wurtzite aluminum nitride, B–Ge defect pair (B$_\text{Al}$–Ge$_\text{Al}$), charge 0, spin 1/2, about C1 symmetry, nucleus: N with 3 Al at 1.88 to 1.90 Å and 1 Ge at 1.95 Å, 1.95 Å from the atom with the most spin by r2SCAN on HSE06 geometries (remark: this charge is never the stable one; in a test radical the isotropic part was over 25% off the all-electron value) -> isotropic ¹⁴N hyperfine coupling a 33.5 MHz, axial ¹⁴N hyperfine coupling b (A∥ = a + 2b) 3.05 MHz